First-principles data

[rev-vdW-DF2] saddle point for C migration into the Al-terminated (110) surface of Al3Ta, between the most stable adsorbed and absorbed (≤ 2.15 Å deep) states of C, at 1.4 atoms/nm²: largest atomic displacement in the host lattice = 0.37 Å, elastic strain energy stored in the host lattice = 1.25 eV
[rev-vdW-DF2] transition state for F diffusion into Ru(10-10), 1.4 fluorine atoms nm⁻², on the path linking the energetically preferred shallow (≤ 2.15 Å) and deeper (2.15–4.3 Å) subsurface positions: largest atomic displacement in the host lattice = 0.64 Å, elastic strain energy stored in the host lattice = 3.41 eV
[rev-vdW-DF2] transition state for F diffusion into Rh(110), between the most stable adsorbed and absorbed (≤ 2.15 Å deep) states of F, at 1.6 atoms/nm² (remark: the saddle leads to a state with a displaced host atom): largest atomic displacement in the host lattice = 2.43 Å, elastic strain energy stored in the host lattice = 2.79 eV
[rev-vdW-DF2] transition state for B diffusion into Nb(110), 1.6 boron atoms nm⁻², on the path linking the energetically preferred shallow (≤ 2.15 Å) and deeper (2.15–4.3 Å) subsurface positions: largest atomic displacement in the host lattice = 0.40 Å, elastic strain energy stored in the host lattice = 1.62 eV
[rev-vdW-DF2] transition state for diffusion of O into the Si/Ti-terminated C54-TiSi2(131) surface, axes a < b < c, the most weakly bound atom of an adsorbed layer of 9.5 O atoms/nm² (7 per cell), with the others left on the surface, between its most stable site up to 2.15 Å deep and that 2.15 to 4.3 Å deep: maximum host-atom displacement induced by all O atoms in the cell = 1.12 Å, elastic energy stored in the cell's host lattice by all its oxygen atoms = 3.72 eV
[rev-vdW-DF2] F at a subsurface interstitial site of Cu(100), F coverage of 1.7 atoms/nm², most favorable site 2.15 to 4.3 Å beneath the surface: largest atomic displacement in the host lattice = 0.74 Å, elastic strain energy stored in the host lattice = 1.64 eV
[rev-vdW-DF2] Si/Ti-terminated TiSi(210) with H at the transition state for inward diffusion, axes b < c < a, 1.0 H atoms/nm², between its most stable site up to 2.15 Å deep and that 2.15 to 4.3 Å deep: largest atomic displacement in the host lattice = 0.10 Å, elastic strain energy stored in the host lattice = 0.12 eV
[rev-vdW-DF2] B at a subsurface interstitial site of W(100), B coverage of 1.2 atoms/nm², most favorable site 2.15 to 4.3 Å beneath the surface: largest atomic displacement in the host lattice = 0.55 Å, elastic strain energy stored in the host lattice = 2.16 eV